Simulation summary

## single Mo adatom at a close-packed Mo(110) step with Ag occupying half of the edge sites in alternation
transition-state theory on RPBE with r2SCAN+rVV10's prefactor results
remark: the same calculation in r2SCAN+rVV10 missed its lab check on barriers; the adatom is metastable, as it's lower once it enters or rearranges the surface; the added element's arrangement is assumed; the prefactor is assumed, and may be tenfold off
per-path rate constant for interlayer exchange down the step at 25 °C: 19000 s⁻¹
per-path rate constant for interlayer exchange down the step at 100 °C: 780000 s⁻¹
per-path rate constant for interlayer exchange down the step at 250 °C: 5.3e+07 s⁻¹
per-path rate constant for interlayer exchange down the step at 400 °C: 5.5e+08 s⁻¹

## lone copper adatom at a B step on Cu(111) whose edge has ruthenium in every second site
transition-state theory on PBEsol results
remark: the same calculation in r2SCAN+rVV10 missed its lab check on barriers; the added element's arrangement is assumed; the prefactor is assumed, and may be tenfold off; only a scale, as the barrier is under 3 kT
per-path rate constant for interlayer exchange down the step at 100 °C: 1.4e+11 s⁻¹
per-path rate constant for interlayer exchange down the step at 250 °C: 2.9e+11 s⁻¹
per-path rate constant for interlayer exchange down the step at 400 °C: 4.4e+11 s⁻¹

## single adatom of Ru at a step of type A (square microfacet) on Ru(0001), its edge row having Ti in every third site
transition-state theory on PBEsol results
remark: the same calculation in r2SCAN+rVV10 missed its lab check on barriers; the adatom is metastable, as it's lower once it enters or rearranges the surface; the added element's arrangement is assumed; the prefactor is assumed, and may be tenfold off
per-path rate constant for interlayer exchange down the step at 25 °C: 5.4e+07 s⁻¹
per-path rate constant for interlayer exchange down the step at 100 °C: 5e+08 s⁻¹
per-path rate constant for interlayer exchange down the step at 250 °C: 6.2e+09 s⁻¹
per-path rate constant for interlayer exchange down the step at 400 °C: 2.5e+10 s⁻¹

## adsorbed Mo monomer at a type-B step (triangular microfacet) on Ir(111)
transition-state theory on PBEsol with r2SCAN+rVV10's prefactor results
remark: the same calculation in r2SCAN+rVV10 missed its lab check on barriers; the prefactor is assumed, and may be tenfold off
per-path rate constant for interlayer exchange down the step at 25 °C: 3e+06 s⁻¹
per-path rate constant for interlayer exchange down the step at 100 °C: 5e+07 s⁻¹
per-path rate constant for interlayer exchange down the step at 250 °C: 1.2e+09 s⁻¹
per-path rate constant for interlayer exchange down the step at 400 °C: 7.4e+09 s⁻¹

## a single Ru adatom at a B step (with a triangular microfacet) of Pt(111)
transition-state theory on RPBE with PBEsol's prefactor results
remark: the same calculation in r2SCAN+rVV10 missed its lab check on barriers; the prefactor is assumed, and may be tenfold off
per-path rate constant for interlayer exchange down the step at 25 °C: 7.4e+06 s⁻¹
per-path rate constant for interlayer exchange down the step at 100 °C: 9.9e+07 s⁻¹
per-path rate constant for interlayer exchange down the step at 250 °C: 1.9e+09 s⁻¹
per-path rate constant for interlayer exchange down the step at 400 °C: 9.7e+09 s⁻¹

## lone rhodium adatom at a B step on Rh(111) whose edge has tin in every second site
transition-state theory on PBEsol results
remark: the same calculation in r2SCAN+rVV10 missed its lab check on barriers; the adatom is metastable, as it's lower once it enters or rearranges the surface; the added element's arrangement is assumed; the prefactor is assumed, and may be tenfold off; only a scale, as the barrier is under 3 kT
per-path rate constant for interlayer exchange down the step at 400 °C: 2.1e+11 s⁻¹

## single Ru adatom at a B step (with a triangular microfacet) of fcc Co(111)
transition-state theory on RPBE results
remark: the same calculation in r2SCAN+rVV10 missed its lab check on barriers; the prefactor is assumed, and may be tenfold off; only a scale, as the barrier is under 3 kT
per-path rate constant for interlayer exchange down the step at 400 °C: 1.2e+11 s⁻¹

## lone aluminum adatom at a B step on Al(111) whose edge has indium in every second site
transition-state theory on PBEsol with r2SCAN+rVV10's prefactor results
remark: the same calculation in r2SCAN+rVV10 missed its lab check on barriers; the adatom is metastable, as it's lower once it enters or rearranges the surface; the added element's arrangement is assumed; the prefactor is assumed, and may be tenfold off
per-path rate constant for interlayer exchange down the step at 25 °C: 4.9e+10 s⁻¹
per-path rate constant for interlayer exchange down the step at 100 °C: 1.1e+11 s⁻¹